formula	system	functional	smallest Cl–Si–Cp bond angle [degrees]	maximum Cl–Si–Cp angle [degrees]
gaseous SiCpCl3	name: trichloro(cyclopentadienyl)silane	ωB97X-D3(BJ)	88	120